First-principles data

low-density amorphous InGaZnO4 (5.53 g/cm³), O atom (bonded to 2 In and 1 Zn; 3.09 Å from the defect) at an O vacancy (charge +2; the missing O was bonded to 3 In and 1 Zn; nearest metals In at 2.2 Å, In at 2.4 Å, In at 2.8 Å, In at 3.3 Å and Zn at 3.5 Å); LAK on r²SCAN geometries (remark: such values missed their lab check; a learned potential made the glass; includes a lasting rearrangement of the glass); ¹⁷O quadrupolar coupling constant C_Q 5.13 MHz
a-InZnO (In:Zn = 1:3), O atom (bonded to 4 Zn at 1.87 to 2.17 Å), pristine structure from quench run 3; r²SCAN with semicore states (remark: such values missed their lab check; a learned potential made the glass); ¹⁷O quadrupolar coupling constant C_Q 1.89 MHz
amorphous Ga-Zn oxide (Ga:Zn = 5:1), O atom (bonded to 2 Ga and 1 Zn; 3.11 Å from the defect) at interstitial H (charge -1; as H on metal; nearest metals Zn at 1.7 Å, Ga at 1.7 Å, Zn at 3.1 Å, Ga at 3.2 Å and Zn at 3.2 Å); LAK on r²SCAN geometries (remark: such values missed their lab check; a learned potential made the glass; usually not the lowest form at this charge; includes a lasting rearrangement of the glass); ¹⁷O quadrupolar coupling constant C_Q 4.37 MHz
In-Ga-Zn oxide (amorphous, 4:1:1 metal atomic ratio), O atom (bonded to 4 In; 2.90 Å from the defect) at an O vacancy holding two H (charge +2; as one H on metal and a hydroxyl; the missing O was bonded to 3 In and 1 Zn; nearest metals Zn at 1.9 Å, In at 2.1 Å, In at 2.2 Å, In at 2.4 Å and In at 3.6 Å); r2SCAN (remark: such values missed their lab check; a learned potential made the glass); ¹⁷O quadrupolar coupling constant C_Q 1.41 MHz; electric-field-gradient (EFG) asymmetry η 0.59